With PET-OMAD-S (machine-learned potential), we obtain for SnTiS4 (space group Imma) a bulk modulus K of 42 GPa.

With vdW-DF, we obtain for the (110) surface of cadmium pyrovanadate (space group C2/m) (thickness t = 16.6 Å) a calculated lowest direct band-gap energy E_dir of 2.657 eV.

With DFT-HSE06, we obtain for the (110) surface of B3 aluminium arsenide (thickness t = 10.1 Å) a calculated lowest direct band-gap energy E_dir of 1.939 eV. Experimentally, bulk AlAs (zinc blende, F-43m) has a smallest direct gap of 3.03 eV (300 K).

Calculations on a (10-11)-oriented film of trinickel disulphide (thickness ≈ 12 Å) with revPBE yield a density of states N(E) averaged over approximately E_F ± 0.2 eV of 0.530 states/eV per atom.